Calculated properties

1. Au_4 cluster supported on a WSe₂ monolayer, lowest-lying isomer found, unreacted with the support: HSE06+D3(BJ)//r²SCAN+rVV10 (remark: the same calculation in r2SCAN+rVV10 missed its lab check) island binding energy per atom with respect to well-separated adatoms (> 0 if bound) 1.18 eV, Eb = (E_slab + n E_atom − E_cluster/slab)/n 2.13 eV, E_frag (2 + 2 atoms, fragments adsorbed) 1.18 eV
2. t-ZrO₂ (space group P42/nmc) with 3.12% Ge on cation sites and 1.56% uncompensated V_O per O site, σ = 0, single SQS configuration, Zr₃₁GeO₆₃: GGA-PBEsol (remark: the same calculation in r2SCAN+rVV10 missed its lab check) energy referenced to the polar Pca21 structure 9.5 meV per formula unit
3. non-crystalline In-Zn oxide of metal composition In:Zn = 5:1, In atom (neighbours O at 2.12, 2.18, 2.22, 2.25 and 2.30 Å; nearest metal Zn at 2.88 Å; 1.95 Å from the defect) with the most spin in its sphere at an O vacancy (charge +1; the missing O was bonded to 1 In and 2 Zn; nearest metals Zn at 1.8 Å, In at 2.0 Å, Zn at 2.3 Å, In at 3.1 Å and In at 3.6 Å): r²SCAN (remark: not checked against measurements; a learned potential made the glass; it may ionize in a larger cell; this method's Ga and In couplings were 30 to 70% too small in two measured radicals; the isotropic part lacks core polarization; this form is never the stable one in HSE06) isotropic ¹¹⁵In HFCC 2068 MHz, principal ¹¹⁵In hyperfine coupling constant of least magnitude 1997 MHz, ¹¹⁵In A-tensor principal value (middle by absolute value) 2002 MHz, ¹¹⁵In hyperfine coupling tensor principal component (largest in magnitude) 2206 MHz
4. BF3 adsorbed on bare W(110), coverage 0.88 per nm², intact: vdW-DF2 (remark: the same calculation in r2SCAN+rVV10 missed its lab check) adsorbate binding energy Eb (more negative = stronger binding) -0.20 eV